Computed values

vdW-DF2 predicts that Mg3Sc2Co2 in C2/m, No. 12 has a density of states within about 0.2 eV of the Fermi level of 0.788 states/eV per atom.
SCAN predicts that Ti5Ru3 in P4/mmm, No. 123 (+2.4% biaxial strain in the (100) plane) has a density of states within about 0.2 eV of the Fermi level of 0.771 states/eV per atom.
mBEEF predicts that CrMn3Ni2 in Amm2, No. 38 (at 8 GPa) has a density of states within about 0.2 eV of the Fermi level of 1.212 states/eV per atom.
AM05 gives Y4Si5Ge in C2/m, No. 12 a density of states within about 0.2 eV of the Fermi level of 0.283 states/eV per atom.
LDA gives Fe5CoRh2 in I4/mmm a density of states within about 0.2 eV of the Fermi level of 0.893 states/eV per atom, a spin polarisation near the Fermi level of -42.09 % and a largest spin moment on one atom of 2.799 μB.
r²SCAN+SOC predicts that SnHfMoS6 in P3m1 (at 2 GPa) has a density of states within about 0.2 eV of the Fermi level of 0.185 states/eV per atom.
PBEsol predicts that MoPt3 in Pm-3m, No. 221 has a density of states within about 0.2 eV of the Fermi level of 1.129 states/eV per atom, a mean Fermi velocity of 3.011 10⁵ m/s, a spin polarisation near the Fermi level of 14.73 % and a largest spin moment on one atom of 1.219 μB.
HSE06 predicts that Hf2MoSe4Te2 in P-6m2, No. 187 has a density of states within about 0.2 eV of the Fermi level of 0.153 states/eV per atom.